Calculated properties

- B2H6 adsorbed on bare Mo(110), coverage 0.89 per nm², reacted: split into B2H5 (on Mo) and H (on Mo), 2 B-H bonds opened: r²SCAN+rVV10 shortest B_ads–Mo_surf bond distance 2.29 angstrom, shortest H_ads–Mo_surf bond distance 1.87 angstrom